First-principles data

| Formula | Symmetry | Method | B$_{0}$ [GPa] |
|---|---|---|---|
| Ni$_{2}$SbZr$_{2}$ | P4/mbm | DFT-PBEsol | 149 |
| AgF$_{12}$Nb$_{2}$ | P$\bar{1}$ | rVV10 | 18 |
| S$_{4}$Sc$_{2}$Sn | P4/mmm | PET-OMat-S (machine-learned potential) | 72 |
| AuBaIn$_{2}$Si | I4mm | DFT-PBEsol | 62 |
| Ca$_{2}$Cu$_{4}$GeSi | P$\bar{3}$m1 | PET-OMAD-S (machine-learned potential) | 63 |
| CoMo$_{4}$Ta$_{5}$ | P4/mmm | EAM (force field) | 205 |
| La$_{3}$Ni$_{2}$RhSn$_{3}$ | P$\bar{6}$2m | DFT-PBEsol | 96 |
| AgCuAl3 | P-3m1 | DFT-PBEsol | 101 |